Computed values

1. gaseous RuH3, name: ruthenium trihydride: binary-encounter-Bethe (BEB) theory on G0W0 levels//ωB97X-D3(BJ) (remark: not checked against measurements) total EI cross section (10 eV) 0.172 Å², total EI cross section (12 eV) 0.786 Å², total EI cross section (15 eV) 2.30 Å², total EI cross section (20 eV) 4.30 Å², total EI cross section (30 eV) 6.57 Å², total EI cross section (50 eV) 8.05 Å²
2. reaction [Pt(NH3)3(H2O)]²⁺ ⇌ [Pt(NH3)3(OH)]⁺ + H⁺ in aqueous solution: PBE0-D3(BJ)/SMD//B3LYP-D4 with no outer waters and a literature proton hydration energy (remark: the same calculation in ωB97M-V/SMD missed its lab check; the method's mean absolute error on like measurements is 4.1 log units) acid dissociation constant (pKa) at 25 °C 5.3
3. elementary step Al(N(CH3)2)2(Me-amd)* → Al(N(CH3)2)2* + Me-amd* on the mixed Al/Ru termination of RuAl(110), Me-amd: N,N'-dimethylacetamidinate: RPBE//rev-vdW-DF2 transition-state level on the energy profile, with the gas-phase reactant as zero 0.15 eV
4. NF3 adsorbed on GaN(0001) with OH on 3/4 of the top Ga atoms and H2O on the remaining 1/4, coverage 0.95 per nm², intact: HSE06-D3//r2SCAN+rVV10 (remark: not checked against measurements; the slab has an unscreened polarization field; the surface is metastable, as it has a lower form; at best metastable, as a reacted form is lower in r2SCAN+rVV10) E_ad (negative values indicate attraction to the surface) -0.16 eV
5. amorphous In-Zn oxide (In:Zn = 5:1), O atom (neighbours In at 2.08 Å (which has 6 O), In at 2.09 Å (5 O), In at 2.12 Å (6 O), In at 2.53 Å (7 O)), defect-free, quenched sample 6, 1 eV broadening, energy scale calibrated to ZnO's measured peak: r2SCAN with a full core hole (remark: such values missed their lab check; a learned potential made the glass) E_onset (O K-edge, σ = 0.25 Mb) 531.45 eV, normalized first moment of the O K-edge XAS spectrum over 528–548 eV 538.44 eV, X-ray absorption peak energy E_p (O K edge, 1st of 2 peaks) 533.5 eV, E_peak (O K-edge XAS, 2nd of 2 peaks) 538.2 eV
6. the gas-phase dissociation VH(NHMe)3 → VH(NHMe)2 + NHMe: ωB97M-V//ωB97X-D3(BJ) (remark: not checked against measurements; unsure, as CCSD(T) disagrees) bond dissociation energy D_0 3.00 eV
7. α-AlF3(01-12), five-coordinated site, reaction Al* + 3 F* + 3 Hacnac(g) → Al vacancy + Al(acnac)3(g) + 3 HF(g) (acnac = 4-iminopent-2-en-2-olate) at a top Al atom (originally bonded to 5 F), 1.92 nm² cell: rev-vdW-DF2//r2SCAN+rVV10 (remark: r2SCAN+rVV10 missed its lab check on which materials etch) overall reaction energy per removed atom 4.56 eV
8. Cl-terminated Si(100)-(2×1) (one Cl per dimer atom), C atom (in C4H11O3P; bonded to 2 H, C and P) of reacted BuPO3H2 (bonded to the surface, from which Cl came loose), coverage 0.42 per nm²: PBEsol ΔSCF on r2SCAN+rVV10 geometries (remark: its lab check passed, but had no case like this; other products may be lower) C 1s core ionization energy (relative to the vacuum level of the surface with no adsorbate, calibrated using one experimental peak) 291.12 eV
9. BP (F-43m) with Te replacing 1.56% of the P atoms (6.7×10²⁰ cm⁻³), periodic array of neutral dopants, at the undoped r2SCAN lattice, no spin-orbit coupling: TASK on r2SCAN geometries (remark: the same calculation in HSE06 missed its lab check) computed ΔE_g (undoped host, same electron density, jellium background) -0.010 eV, electron optical effective mass (undoped host, same electron concentration, jellium background) 0.352 m_e, unscreened free-carrier plasma energy of the undoped crystal with as many electrons and a uniform neutralising background 1.62 eV
10. a-InGaO (In:Ga = 1:2), In atom (with a share of the trapped electrons; neighbours O at 2.09, 2.12, 2.14 and 2.60 Å; nearest metal Ga at 2.54 Å; 3.17 Å from the defect) at interstitial H (charge -1; as a hydroxyl; nearest metals Ga at 2.5 Å, In at 2.7 Å, Ga at 3.1 Å, In at 3.2 Å and Ga at 3.2 Å): r²SCAN (remark: such values missed their lab check, which had only other elements; a learned potential made the glass; the structure isn't a minimum in HSE06; metals trap two of the electrons, and in HSE06 such forms are almost never as stable as charge +1; includes a lasting rearrangement of the glass) nuclear quadrupole interaction constant C_Q(¹¹⁵In) 293 MHz, electric field gradient asymmetry parameter 0.51
11. a-InZnO (In:Zn = 1:2), Zn atom (bonded to 4 O; 3.77 Å from the defect) at interstitial H (charge -1; as H on metal; nearest metals Zn at 1.6 Å, In at 2.2 Å, Zn at 2.4 Å, In at 3.1 Å and Zn at 3.1 Å): HSE06 on r2SCAN geometries (remark: such values missed their lab check; a learned potential made the glass; usually not the lowest form at this charge; the sign means little, as η is near 1) ⁶⁷Zn quadrupole coupling C_Q (eQV_zz/h) 9.2 MHz
12. N substituting for the Si atom at a dangling-bond site (three Si back bonds) near the SiO2/Si(001) interface, 0.8 Å into the Si from interface 2: HSE (remark: one site in one model) total spin magnetic moment (q = 0) 0.00 Bohr magnetons, shortest bond length of the N atom, to Si, charge state 0 1.816 Å, IAO partial charge on N (charge state 0) -0.97 e
13. [WO(C6H4O2)(C6H5O2)(OH)] = [WO(C6H4O2)2(OH)]⁻ + H⁺ in aqueous solution, ligand, in any protonation state: catecholate: r2SCAN-D4/SMD//B3LYP-D4 with no outer waters and a literature proton hydration energy (remark: the same calculation in ωB97M-V/SMD missed its lab check; the method's mean absolute error on like measurements is 4.0 log units) acid dissociation constant (pKa) at 25 °C -2.2
14. a-InGaZnO (In:Ga:Zn = 3:2:1), Ga atom (bonded to 4 O and 1 H; to 4 O without the defect; 1.73 Å from the defect) at an O vacancy holding one H (charge +1; as H on metal; the missing O was bonded to 1 In and 2 Ga; nearest metals Ga at 1.7 Å, Ga at 2.1 Å, In at 2.5 Å, Ga at 3.0 Å and Zn at 3.6 Å): r²SCAN (remark: such values missed their lab check; a learned potential made the glass) C_Q(⁷¹Ga) 17.0 MHz, electric field gradient asymmetry parameter 0.48
15. a-GaZnO (Ga:Zn = 1:5), Zn atom (bonded to 4 O; 2.95 Å from the defect) at interstitial H (charge -1; as H on metal; nearest metals Zn at 1.7 Å, Zn at 1.8 Å, Zn at 2.9 Å, Zn at 3.0 Å and Ga at 3.1 Å): LAK on r2SCAN geometries (remark: such values missed their lab check; a learned potential made the glass; usually not the lowest form at this charge) ⁶⁷Zn quadrupole coupling C_Q (eQV_zz/h) -21.7 MHz
16. amorphous Ga-Zn oxide (Ga:Zn = 5:1), Ga atom (bonded to 4 O; 3.78 Å from the defect) at an O vacancy holding one H (charge +1; as H on metal; the missing O was bonded to 3 Ga; nearest metals Ga at 1.7 Å, Ga at 1.8 Å, Ga at 2.6 Å, Ga at 3.3 Å and Ga at 3.4 Å): LAK on r2SCAN geometries (remark: such values missed their lab check; a learned potential made the glass; includes a lasting rearrangement of the glass) C_Q(⁷¹Ga) -20.8 MHz